Crystal & Case & Theory & Remark & Length of the new F-Al bond in the product [Å] & Length of the new Ti-O bond in the product [Å] \\
\hline
a-Al$_2$O$_3$ surface, no adsorbates & ligand transfer O* + TiF4 → O-TiF3* + F*, which hands F to a top Al atom (originally bonded to 3 O), 1.11 nm^2 surface supercell & r²SCAN+rVV10 & includes a rearrangement of the surface; one patch of a glass that a learned potential made & 1.66 & 1.86 \\